First-principles data

A Zn atom (neighbours O at 1.92, 1.99, 2.05 and 2.06 Å; nearest metal Ga at 2.76 Å; 2.27 Å from the defect) at interstitial H (charge +1; as a hydroxyl; nearest metals Zn at 2.3 Å, Zn at 2.3 Å, Zn at 2.5 Å, In at 2.6 Å and Ga at 2.9 Å) in amorphous-phase InGaZnO4 was studied in LAK ΔSCF on r2SCAN geometries (remark: not checked against measurements; a learned potential made the glass; without the cell's charged background, about 0.2 eV higher per unit of positive charge), where its core-level Zn 2p binding-energy shift (relative to its element's mean in the defect-free film) equals 0.70 eV.